According to DFT-r2SCAN, the (010) surface of TaRhP [Pnma] (7.5 Å film) has a surface energy σ of 2.2 J/m2.

At the DFT-r2SCAN level, the point defect Rh_Mg in wurtzite magnesium telluride (1 out of 18) shows a substitution energy of 3.3 eV.